Relaxed structures from a DFT study of the step MoO2Cl2 → MoOCl2* + O* on bare Co(0001)

They can include metastable forms, forms that only their symmetry keeps from distorting, and reference structures, such as a clean host or a free molecule. Many lattices were held, and may come from another functional. Learned potentials proposed many of the starting structures, and made any amorphous part.

A slab (2 Cl, 64 Co, 1 Mo and 2 O atoms, net moment 114.5 μB), relaxed in r2SCAN+rVV10 with the first 32 atoms held:
69
Lattice="9.8533 0 0 -4.9267 8.5332 0 0 0 19" pbc="T T F"
Co 0 1.422 4.75
Co 2.463 1.422 4.75
Co 4.927 1.422 4.75
Co 7.39 1.422 4.75
Co -1.232 3.556 4.75
Co 1.232 3.556 4.75
Co 3.695 3.556 4.75
Co 6.158 3.556 4.75
Co -2.463 5.689 4.75
Co 0 5.689 4.75
Co 2.463 5.689 4.75
Co 4.927 5.689 4.75
Co -3.695 7.822 4.75
Co -1.232 7.822 4.75
Co 1.232 7.822 4.75
Co 3.695 7.822 4.75
Co 1.232 0.711 6.751
Co 3.695 0.711 6.751
Co 6.158 0.711 6.751
Co 8.622 0.711 6.751
Co 0 2.844 6.751
Co 2.463 2.844 6.751
Co 4.927 2.844 6.751
Co 7.39 2.844 6.751
Co -1.232 4.978 6.751
Co 1.232 4.978 6.751
Co 3.695 4.978 6.751
Co 6.158 4.978 6.751
Co -2.463 7.111 6.751
Co 0 7.111 6.751
Co 2.463 7.111 6.751
Co 4.927 7.111 6.751
Co 2.446 1.43 8.797
Co 4.907 1.438 8.789
Co 7.367 1.423 8.782
Co -1.224 3.531 8.786
Co 1.19 3.575 8.837
Co 3.676 3.567 8.784
Co 6.143 3.573 8.794
Co -2.51 5.73 8.753
Co -0.018 5.716 8.83
Co 2.442 5.7 8.784
Co 4.905 5.714 8.808
Co -3.717 7.846 8.823
Co -1.251 7.821 8.828
Co 1.187 7.827 8.821
Co 3.681 7.839 8.803
Co -0.006 1.447 8.855
Co -1.357 4.935 10.628
Co 3.725 0.721 10.708
Co 6.135 0.72 10.71
Co 8.568 0.743 10.713
Co 7.345 2.833 10.716
Co 2.455 2.863 10.695
Co 4.899 2.853 10.717
Co 3.687 4.977 10.696
Co 6.119 4.952 10.719
Co 2.468 7.136 10.692
Co 1.244 0.772 10.804
Co 1.285 5.005 10.786
Co -2.413 7.087 10.823
Co 4.876 7.105 10.809
Co -0.021 2.888 10.943
Co 0.002 7.114 10.904
O -3.707 7.839 11.935
O 0.751 6.076 12.472
Mo -0.59 4.896 12.705
Cl -0.055 2.691 13.313
Cl -2.266 5.34 14.175

A slab (2 Cl, 64 Co, 1 Mo and 2 O atoms, net moment 103.5 μB), relaxed in rev-vdW-DF2 with the first 32 atoms held:
69
Lattice="9.8533 0 0 -4.9267 8.5332 0 0 0 19" pbc="T T F"
Co 0 1.422 4.75
Co 2.463 1.422 4.75
Co 4.927 1.422 4.75
Co 7.39 1.422 4.75
Co -1.232 3.556 4.75
Co 1.232 3.556 4.75
Co 3.695 3.556 4.75
Co 6.158 3.556 4.75
Co -2.463 5.689 4.75
Co 0 5.689 4.75
Co 2.463 5.689 4.75
Co 4.927 5.689 4.75
Co -3.695 7.822 4.75
Co -1.232 7.822 4.75
Co 1.232 7.822 4.75
Co 3.695 7.822 4.75
Co 1.232 0.711 6.751
Co 3.695 0.711 6.751
Co 6.158 0.711 6.751
Co 8.622 0.711 6.751
Co 0 2.844 6.751
Co 2.463 2.844 6.751
Co 4.927 2.844 6.751
Co 7.39 2.844 6.751
Co -1.232 4.978 6.751
Co 1.232 4.978 6.751
Co 3.695 4.978 6.751
Co 6.158 4.978 6.751
Co -2.463 7.111 6.751
Co 0 7.111 6.751
Co 2.463 7.111 6.751
Co 4.927 7.111 6.751
Co -2.48 5.714 8.74
Co 0.015 1.434 8.816
Co 2.471 1.413 8.783
Co 4.934 1.42 8.778
Co 7.39 1.414 8.775
Co -1.207 3.526 8.774
Co 1.223 3.554 8.816
Co 3.7 3.553 8.773
Co 6.167 3.554 8.774
Co 0.008 5.697 8.791
Co 2.476 5.687 8.767
Co 4.934 5.695 8.793
Co -3.689 7.83 8.798
Co -1.223 7.808 8.81
Co 1.225 7.812 8.799
Co 3.71 7.826 8.792
Co -1.324 4.933 10.637
Co 3.747 0.714 10.714
Co 6.156 0.708 10.715
Co 8.586 0.735 10.71
Co 2.494 2.839 10.704
Co 4.926 2.84 10.716
Co 7.367 2.82 10.719
Co 6.146 4.931 10.713
Co 3.715 4.966 10.704
Co 2.498 7.129 10.703
Co 1.255 0.756 10.784
Co 1.306 4.983 10.756
Co -2.409 7.068 10.805
Co 0.014 7.098 10.85
Co 4.892 7.088 10.797
Co 0.002 2.864 10.909
O -3.695 7.831 11.915
O 0.792 6.069 12.432
Mo -0.537 4.859 12.681
Cl 0.054 2.66 13.258
Cl -2.18 5.314 14.19

A slab (2 Cl, 64 Co, 1 Mo and 2 O atoms, net moment 102 μB), relaxed in PBEsol with the first 32 atoms held:
69
Lattice="9.8533 0 0 -4.9267 8.5332 0 0 0 19" pbc="T T F"
Co 0 1.422 4.75
Co 2.463 1.422 4.75
Co 4.927 1.422 4.75
Co 7.39 1.422 4.75
Co -1.232 3.556 4.75
Co 1.232 3.556 4.75
Co 3.695 3.556 4.75
Co 6.158 3.556 4.75
Co -2.463 5.689 4.75
Co 0 5.689 4.75
Co 2.463 5.689 4.75
Co 4.927 5.689 4.75
Co -3.695 7.822 4.75
Co -1.232 7.822 4.75
Co 1.232 7.822 4.75
Co 3.695 7.822 4.75
Co 1.232 0.711 6.751
Co 3.695 0.711 6.751
Co 6.158 0.711 6.751
Co 8.622 0.711 6.751
Co 0 2.844 6.751
Co 2.463 2.844 6.751
Co 4.927 2.844 6.751
Co 7.39 2.844 6.751
Co -1.232 4.978 6.751
Co 1.232 4.978 6.751
Co 3.695 4.978 6.751
Co 6.158 4.978 6.751
Co -2.463 7.111 6.751
Co 0 7.111 6.751
Co 2.463 7.111 6.751
Co 4.927 7.111 6.751
Co 4.933 1.419 8.746
Co 7.388 1.415 8.746
Co -1.208 3.528 8.746
Co 3.698 3.554 8.743
Co 6.166 3.553 8.743
Co -2.484 5.716 8.713
Co 2.476 5.689 8.735
Co 0.013 1.435 8.785
Co 2.471 1.413 8.755
Co 1.224 3.552 8.782
Co 0.004 5.693 8.761
Co 4.933 5.695 8.76
Co -3.691 7.832 8.761
Co -1.225 7.808 8.776
Co 1.225 7.809 8.767
Co 3.707 7.828 8.764
Co 2.496 2.835 10.65
Co -1.341 4.932 10.595
Co 3.718 4.964 10.645
Co 3.75 0.713 10.657
Co 6.155 0.708 10.656
Co 8.584 0.736 10.656
Co 1.255 0.751 10.728
Co 4.926 2.838 10.656
Co 7.366 2.82 10.663
Co 6.142 4.928 10.656
Co 1.32 4.977 10.704
Co -2.416 7.07 10.746
Co 2.498 7.126 10.655
Co 4.894 7.088 10.733
Co 0.004 2.867 10.845
Co 0.011 7.096 10.782
O -3.7 7.825 11.826
O 0.839 6.095 12.29
Mo -0.475 4.866 12.581
Cl 0.056 2.661 13.133
Cl -1.959 5.355 14.217
